Simulation summary

At the Boltzmann transport at a constant relaxation time (r2SCAN's bands fitted to HSE06's, with spin-orbit coupling) level, YSc2N3 (P-3m1) (temperature: 300, bands: hse06, doping: 19) shows a thermopower at n = 10¹⁹ cm⁻³ and T = 300 K within the constant scattering time approximation of -255 μV K⁻¹, an electron conductivity effective mass at 300 K and a carrier concentration of 10¹⁹ cm⁻³ of 0.25 m_e, a Fermi surface complexity factor at an electron concentration of 10¹⁹ cm⁻³ and 300 K of 4.7, an n-type PF_max (300 K, τ = 10 fs) of 9.9 μW/(cm K²), a maximum n-type power factor along the best axis at 300 K (τ = 10 fs) of 10.1 μW/(cm K²) and a peak σS² along the most favorable axis relative to σS² along the least favorable axis at equal n-type doping (300 K) of 1.0.
According to Boltzmann transport at a constant relaxation time (r2SCAN's bands fitted to HSE06's, with spin-orbit coupling), Bi3ScSe6 (P21/m, No. 11) (temperature: 300, bands: hse06, doping: 19) has a thermopower at n = 10¹⁹ cm⁻³ and T = 300 K within the constant scattering time approximation of -271 μV K⁻¹, an electron conductivity effective mass at 300 K and a carrier concentration of 10¹⁹ cm⁻³ of 0.52 m_e, a Fermi surface complexity factor at an electron concentration of 10¹⁹ cm⁻³ and 300 K of 1.9, an n-type PF_max (300 K, τ = 10 fs) of 6.7 μW/(cm K²), a maximum n-type power factor along the best axis at 300 K (τ = 10 fs) of 14.8 μW/(cm K²) and a peak σS² along the most favorable axis relative to σS² along the least favorable axis at equal n-type doping (300 K) of 22.6.